DFT (PBEsol) gives Ba2CoOsO6 in No. 225 a density of states within about 0.2 eV of the Fermi energy of 0.833 states/eV per atom, a spin polarisation of the electronic states near the Fermi level of 21.44 % and a maximum local spin moment of 2.568 μ_B.
DFT (LDA) predicts that half-Heusler DyAuPb has a magnetization M of 1.61 μB/atom.
DFT (PBEsol) gives C15 Ni2Gd a volume of 14.8 Å³ per atom.
LDA+U predicts that TlUF6 in R-3 has a harmonic mean of the directional hole effective masses of 1.006 m₀ and a maximum local spin moment of 0.842 μ_B.
DFT (PBEsol) predicts that CaSrSTe in No. 160 has a harmonic mean of the directional hole effective masses of 0.390 m₀, a polycrystalline shear modulus in the Voigt-Reuss-Hill approximation of 28.98 GPa, a modulus of elasticity (Hill average) of 71.84 GPa, an elastic stiffness coefficient c11 of 80.71 GPa and an elastic stiffness coefficient c12 of 25.18 GPa.
PET-OMat-S (machine-learned potential) predicts that Ti4RuRh in No. 123 (remark: without LO-TO splitting) has a maximum zone-center phonon frequency (no LO-TO splitting) of 334 cm-1.
DFT (r2SCAN) predicts that LiZrIrSn in F-43m has a lattice parameter a of 6.457 Å, a density of 10.09 g/cm^3 and an average nearest-neighbour interatomic distance of 2.796 Å.
PET-OMat-S (machine-learned potential) gives Ti5Cr3 in No. 123 a lowest zone-center optical phonon frequency (negative if imaginary) of 42.12 cm-1.
DFT (PBEsol) gives HfIr in No. 123 (in the NbIr lattice) a density of states within about 0.2 eV of the Fermi energy of 0.785 states/eV per atom, a mean Fermi velocity ⟨vF⟩ of 6.494 10⁵ m/s, a polycrystalline shear modulus in the Voigt-Reuss-Hill approximation of 65.76 GPa, a modulus of elasticity (Hill average) of 184.3 GPa, an elastic stiffness coefficient c11 of 480.3 GPa and an elastic stiffness coefficient c12 of 164.3 GPa.
DFT (r2SCAN) gives In8N7Sb in No. 115 an elastic stiffness coefficient c44 of 63.57 GPa, a polycrystalline Poisson's ratio ν (Hill average) of 0.328, an empirical Vickers hardness estimate of 6.698 GPa, a longitudinal wave velocity of the polycrystalline aggregate of 5.053 km/s, a transverse wave speed cT in a polycrystalline solid of 2.556 km/s and a Debye temperature from elastic wave velocities of 329.2 K.
GAM predicts that Fe6GaGe in P4/mmm has a calculated energy gap of 0.00 eV.
r2SCAN+D3(BJ) gives C28H24N2O4S4 in No. 2 (at 0.5 gigapascals) a calculated energy gap of 1.18 eV.
PBE0 gives MnPtO4 in C2/m a maximum local spin moment of 3.105 μ_B.
SevenNet-l3i5 (machine-learned potential) gives LaPb2 in No. 65 (remark: doubtful: it relaxed to a cell whose proportions differ from the given one's by over 8%) a lowest zone-center optical phonon frequency (negative if imaginary) of 26.21 cm-1.
vdW-DF-C09 gives HfPtIn5 in No. 123 a bulk elastic modulus of 90 GPa.
rVV10 predicts that Ba2Sr2SnGeS8 in No. 6 (remark: doubtful: it includes the strain energy of another functional's geometry) has a ΔEf of -1.57 eV/atom.
r2SCAN+D3(BJ) gives HfZr2TaSe8 in No. 10 (ε_[100] = +0.8%, uniaxial) a density of states within about 0.4 eV of the Fermi energy of 0.297 states/eV per atom, an energy relative to the unstrained structure of 0.559 meV per atom and a σ_uniaxial (tensile > 0) of 0.947 GPa.
DFT (r2SCAN) predicts that Ti3V2Cr3 in No. 71 has a ΔEf of 0.14 eV/atom.
DFT (r2SCAN) predicts that Mg2ZrTiPd4Bi4 in No. 82 has a density of 9.047 g/cm^3, an average nearest-neighbour interatomic distance of 2.747 Å, a lattice parameter a of 6.418 Å, a cell length c of 12.92 Å and an average of the 8 shortest interatomic distances from the Pd site of 2.787 Å.
r2SCAN+rVV10 gives La4NiPt3Sn2 in No. 8 a density of states within about 0.2 eV of the Fermi energy of 0.661 states/eV per atom.
PET-OMat-S (machine-learned potential) predicts that Gd2Mn2O7 in No. 12 ([100] axis strained by -3.6%, remaining dimensions unchanged) has an energy relative to the unstrained structure of 12.42 meV per atom and a σ_uniaxial (tensile > 0) of -7.434 GPa.
hybrid DFT (HSE06) gives CsRbMgFeH6 in No. 156 a bulk elastic modulus of 23 GPa.
DFT (LDA) gives PdGa5 in I4/mcm a density of states within about 0.4 eV of the Fermi energy of 0.265 states/eV per atom.
DFT (PBEsol) predicts that stannite Cu2HgGeS4 in No. 121 (ε_[100] = +2%, uniaxial) has an energy relative to the unstrained structure of 1.086 meV per atom and a σ_uniaxial (tensile > 0) of 1.006 GPa.
optPBE-vdW gives Mn2N in No. 60 (ferromagnetic) a magnetization M of 1.31 μB/atom.
DFT (r2SCAN) predicts that In2AlSe4 in I-4 (+0.75% biaxial strain in the (001) plane) has a density of states within about 0.2 eV of the Fermi energy of 0.331 states/eV per atom, an energy relative to the unstrained structure of 0.274 meV per atom and a mean in-plane normal stress in the tension-positive convention of 0.170 GPa.
PET-OMat-S (machine-learned potential) gives Ru6CoNi3 in No. 99 a volume of 12.6 Å³ per atom.
BEEF-vdW gives SrAu4Sn in F-43m a ΔEf of -0.40 eV/atom.
DFT (PBEsol) predicts that IrAl2BiO8 in No. 65 has a magnetization M of 0.08 μB/atom.
DFT (PBEsol) gives Fe2Rh3Ge in No. 164 a refractive index at 193 nm of 1.405.
DFT (PBEsol) gives Fe5Ga2Si in No. 139 (+0.75% (001) biaxial strain) a calculated energy gap of 0.00 eV.
r2SCAN+rVV10 gives HfSnPt2S8 in No. 10 an average of the 3 shortest interatomic distances from the S site of 2.478 Å.